Simulation summary

[GLLB-SC] ordered In0.5Ga0.25Al0.25As0.5P0.5 (Pmm2, no. 25), 1 + 1 superlattice: electron effective mass = 0.11 m₀
[PBE] ScInGa2O6 (P-6m2, no. 187), 2 + 2 superlattice: electron effective mass = 0.34 m₀